DFT results

formula  method  remark  refractive index (633 nm)
Sn-Ga-Zn-O glass (cation ratio Sn:Ga:Zn = 51:38:11)  r²SCAN with HSE06's shift  a learned potential made the glass  2.024